Q: What does r2SCAN give for an O atom (bonded to 1 In and 2 Zn; 3.72 Å from the defect) at interstitial H (charge +1; as a hydroxyl; nearest metals Zn at 2.5 Å, Zn at 2.6 Å, Ga at 3.3 Å, Zn at 3.4 Å and In at 3.4 Å) in low-density non-crystalline InGaZnO4 (mass density 5.24 g/cm³) (remark: such values missed their lab check; a learned potential made the glass; includes a lasting rearrangement of the glass)?
A: The quadrupole coupling C_Q of ¹⁷O is 5.09 MHz and the field-gradient asymmetry η is 0.41.

Task: estimate the PBEsol + non-self-consistent spin-orbit coupling on rescaled r2SCAN geometries result for a suspended (112)-oriented film, 3.05 nm in thickness, of Al3Hf (space group I4/mmm) (D0_22 structure, 13 atomic layers thick).
Answer: density of states at the Fermi level 0.360 states/(eV atom)

Q: What does RPBE give for F solute at the Σ5(310)[001] STGB in fcc Al (one solute per 1.01 nm² of boundary area) (remark: the same calculation in r2SCAN missed its lab check)?
A: The segregation energy from its most stable form, off the lattice sites beside an empty Al site, in bulk Al (negative if bound) (most stable site) is -0.56 eV.

Q: What does r2SCAN-D4/SMD//B3LYP-D4 give for H3PO4-promoted hydrolysis by water of the Si-O bond of a SiH(CH3)2-OSiH3 model cluster (silylated oxide or low-k film), aqueous (associative pathway, 3 additional explicit waters, etchant concentration 1 mol/L) (remark: this method missed its lab check)?
A: The Gibbs energy of the reactant complex relative to the separated reactants (25 °C) is 19.8 kJ/mol, the Gibbs energy of the first transition state relative to the separated reactants (Si-O forms and 2 H transfers, 25 °C) is 92.5 kJ/mol, the Gibbs energy of the intermediate relative to the separated reactants (adduct, 25 °C) is 91.7 kJ/mol and the Gibbs energy of the product complex relative to the separated reactants (25 °C) is 29.5 kJ/mol.

Q: What does r2SCAN on r2SCAN+rVV10 geometries give for intact adsorbed TiI4 on bare C54-phase TiSi2(001) (coverage 0.64 × 10¹⁴ cm⁻²) (remark: the thin slab distorts; the surface is metastable, as it has a lower form; partly dissociated, with a bond stretched by over 18%)?
A: The work function with the adsorbate is 4.23 eV.

Task: estimate the PBEsol on HSE06 geometries result for Mn on the Ga site next to P on the N site in GaN (charge +1, spin 3/2, about Cs symmetry, nucleus: P with 1 Mn at 2.21 Å and 3 Ga at 2.25 to 2.26 Å, part of the defect, 2.21 Å from the atom with the most spin).
Answer: net spin on the atom (in its Voronoi cell) -0.056 electrons

Q: What does rev-vdW-DF2 give for interstitial O beneath the Si-terminated (10-11) surface of hexagonal MoSi2 (O adlayer at 9.8 at./nm² (7 at./cell), most weakly held atom buried at its energetically preferred site 2.15–4.3 Å down, rest of the layer still on the surface) (remark: the layer reconstructs the surface, and other reconstructions may be lower)?
A: The largest displacement of a host atom (in the cell, from all its O atoms together) is 1.63 Å and the strain energy of the host lattice (in the cell, from all its O atoms together) is 5.24 eV.

Q: What does spin-polarized r2SCAN+rVV10 on geometries relaxed without spin give for a ferroelectric Pca2_1 Hf0.5Zr0.5O2(001) film sandwiched between O-terminated RuO2(100) electrodes under short-circuit conditions (8 cation planes thick, ordered alloy, rutile RuO2 strained to fit the film, abrupt single-domain model, polarization counted from cubic fluorite, with 1/2 O added and 1/2 H added for each outermost cation at its top interface, polarized toward the top interface) (remark: not checked against measurements; an energy is sensitive to spin; the reference film became distorted at an interface; includes any change in the interface's reconstruction)?
A: The energy change from the stoichiometric interface (relative to O2 and H2 at 0 K, uncorrected) is -2.11 eV per OH added.

Task: estimate the r2SCAN result for substitutional Ru on Al sites at the Al3Sc(111)/O-terminated α-quartz SiO2(0001) coincidence interface (A = 0.87 nm² per solute, coincidence lattice of 3:4 surface meshes, azimuthal rotation 30°, SiO2 strained by 1.7% and 1.7%) (remark: not checked against measurements; an idealized interface, with no sites tried inside the SiO2; the partner has distorted; a lower structure may exist; the solute relaxes over 1 Å off that site).
Answer: segregation energy from a substitutional site in bulk Al3Sc (negative if bound) (most stable site) -0.54 eV

Q: What does r2SCAN+rVV10 give for a free-standing ZrO2 slab (parent phase: tetragonal P42/nmc, orientation: (101), cation layers: 6) (hkl referred to a 3.6×3.6×5.2 Å cell, p(1×2) surface cell, clean surfaces, 2 La substituting Zr and 1 O vacancy per 91 Å², dopants at the film centre) (remark: not checked against measurements; the doped film is only metastable)?
A: The solution energy (taking up hexagonal La2O3 and giving off monoclinic ZrO2) is 0.381 eV per La and the magnitude of the change on doping in the vacuum-level step is 0.11 eV.

Q: What does B3LYP-D4/C-PCM give for the first intermediate in the aqueous cleavage of the Si-Si bond of SiF3-SiF3 (a cluster model of silicon) by HF2⁻ (3 further explicit waters, etchant at 1 mol/L, associative path; at this point: adduct)?
A: The Si-Si distance (bond to the leaving group) is 2.328 Å.

Q: What does r2SCAN+rVV10 give for the ligand transfer F* + BBr3 → Br* + BFBr2, which hands Br to a top Si atom (originally bonded to 3 O and 1 F) on a-SiO2 with 4.1 F/nm² (surface unit cell of 1.45 nm²) (remark: not checked against measurements; one patch of a glass that a learned potential made; the surface is metastable, as it has a lower form)?
A: The adsorption energy before reaction (negative if bound) is -0.51 eV, the reaction energy (from the separated reactants to the separated products) is -0.03 eV, the reaction energy (from the separated reactants to the adsorbed products, before desorption) is -0.43 eV and the desorption energy of the gaseous product is 0.40 eV.

Task: estimate the PBEsol + non-self-consistent spin-orbit coupling on rescaled r2SCAN geometries result for a free-standing 0.43 nm thick (11-20) film of Al3Ir (space group P63/mmc) (2 atomic layers).
Answer: density of states at the Fermi level 0.391 states/(eV atom)

Task: estimate the r2SCAN+rVV10 + harmonic transition-state theory on rescaled rev-vdW-DF2 geometries and vibrations result for O out-diffusion at the Ru(0001) surface (adsorbate density 10.5 O nm⁻² (6/cell), subsurface-to-surface path of the weakest-bound atom between its lowest-energy sites, initial depth up to 2.15 Å, remaining adsorbates on the surface) (remark: not checked against measurements).
Answer: log10 of the rate constant in s⁻¹ (200 °C) -2.1, log10 of the rate constant in s⁻¹ (300 °C) 0.6 and log10 of the rate constant in s⁻¹ (400 °C) 2.5

Q: What does r2SCAN give for a Ga atom (bonded to 4 O; 3.11 Å from the defect) at an O vacancy with one H 2.5 Å away (charge -1; as H on metal; the missing O was bonded to 3 In; the metals nearest to the vacant site are In at 1.6 Å, In at 1.9 Å, In at 2.2 Å, Ga at 3.2 Å and In at 3.5 Å) in a-In-Ga-O (cation ratio In:Ga = 1:1) (remark: not checked against measurements; a learned potential made the glass; metals trap two of the electrons, and in HSE06 such forms are almost never as stable as charge +1; without the cell's charged background, about 0.2 eV higher per unit of positive charge; with the core hole its sign may differ)?
A: The initial-state Ga 1s binding-energy shift (relative to its element's mean in the defect-free film) is -0.05 eV and the initial-state Ga 1s binding-energy shift (relative to the same atom without the defect) is -0.07 eV.

Q: What does r2SCAN on HSE06 geometries give for C on O's site next to Sr on Zr's site in monoclinic ZrO2 (space group P21/c) (charge +1, spin 1/2, on the O site with 3 Zr at a mean 2.09 Å, about C1 symmetry, nucleus: O with 1 C at 1.35 Å, 2 Zr at 2.12 to 2.66 Å and 1 Sr at 2.34 Å, 1.35 Å from the atom with the most spin) (remark: this charge is never the stable one)?
A: The quadrupole coupling eQVzz/h of ¹⁷O is -7.53 MHz and the net spin on the atom (in its Voronoi cell) is 0.101 electrons.

Q: What does LC-ωPBE-D3(BJ)/SMD//B3LYP-D4 with no outer waters give for the aqueous conversion of [Ce(C2H3O3)(H2O)7]²⁺ (dodecahedral, doublet, ligand bound by 1 carboxyl O, protonated at alcohol O) to [Ce(C2H3O3)(H2O)6]²⁺ (dodecahedral, doublet, ligand bound by 1 alcohol OH and 1 carboxyl O, protonated at coordinated alcohol O) (balanced by liquid water; ligand, in any protonation state: glycolate) (remark: not checked against measurements)?
A: The standard Gibbs energy change at 25 °C is -10.7 kJ/mol.

Task: estimate the ωB97X-D3(BJ) result for the transition state of the gas-phase silylation Ni(dmap)2 + SiH2Cl2 → Ni(SiHCl2)(dmap) + Hdmap (triplet path, step 2 of 2; Hdmap: 1-dimethylamino-2-propanol, dmap: 1-dimethylamino-2-propoxide).
Answer: Ni-O distance (bond that the reaction breaks) 2.11 Å, Ni-O Mayer bond order (bond that the reaction breaks) 0.72, H-Si distance (bond that the reaction breaks) 2.23 Å, H-Si Mayer bond order (bond that the reaction breaks) 0.32, Ni-Si distance (bond that the reaction forms) 3.13 Å and Ni-Si Mayer bond order (bond that the reaction forms) 0.15

Q: What does r2SCAN give for an O atom (bonded to 1 In and 3 Zn; 3.98 Å from the defect) at interstitial H (charge +1; as a hydroxyl; nearest metals Zn at 2.3 Å, Zn at 2.4 Å, Zn at 2.5 Å, In at 2.6 Å and Zn at 2.7 Å) in a-In-Zn-O (cation ratio In:Zn = 1:2) (remark: such values missed their lab check; a learned potential made the glass; includes a lasting rearrangement of the glass)?
A: The quadrupole coupling C_Q of ¹⁷O is -1.59 MHz and the field-gradient asymmetry η is 0.53.

Q: What does TASK on r2SCAN+rVV10 geometries give for a shorted Hf0.5Zr0.5O2 FeCAP (Pca21 phase, (001) orientation) with RuAl(110) on both sides (8 cation planes thick, ordered alloy, CsCl-type RuAl strained to fit the film, abrupt single-domain model, polarization counted from cubic fluorite, with 1/2 O added and 1/2 H added for each outermost cation at its top interface) (remark: not checked against measurements; such voltages were far off in lab checks, mostly with the wrong sign)?
A: The built-in voltage (top electron barrier minus bottom, at zero displacement field) is 0.06 V.

Q: What does RPBE at r2SCAN's lattice give for P on the Ge site next to a vacancy on the Ge sublattice in hexagonal GeO2 (charge state -1, C1 symmetry) (remark: further local modes may be missing)?
A: The bond length P-O (the shortest at the defect) is 1.479 Å and the bond length O-O (at the defect) is 1.482 Å.

Q: What does RPBE give for O-vacancy defect near the interface between SiO2 and Ge(001) (0.5 Å into the amorphous SiO2 from interface 1, total charge 0, reaction: Si-Ge + H2 → Si-H + H-Ge) (remark: one path at one site in one model; an end point may not be fully relaxed; may include a change elsewhere in the stack; more than one step, with one saddle converged; not checked against measurements)?
A: The energy of the transition state relative to the neutral site alone and H2 in the gas is 2.30 eV.

Task: estimate the r2SCAN result for Rh on the Si site in Si2CN4 (space group Aea2).
Answer: Bader charge of the Rh atom (defect charge +2) 1.40 e, Bader charge of the Rh atom (defect charge +1) 1.35 e, Bader charge of the Rh atom (defect charge 0) 1.26 e, Bader charge of the Rh atom (defect charge -1) 1.11 e, Bader charge of the Rh atom (defect charge -3) 0.61 e and Bader charge of the Rh atom (defect charge -4) 0.57 e

Task: estimate the HISS result for an O vacancy with added 2 H near the interface of amorphous Al2O3 on amorphous InGa3Zn2O8 (0.7 Å into the amorphous Al2O3 from interface 1) (remark: one site in one model; includes a wider rearrangement of the stack; an unsure charge correction; a lower structure may be missing; not checked against measurements).
Answer: binding energy (positive if bound) relative to 2 free H atoms (charge +2 before and after) 3.66 eV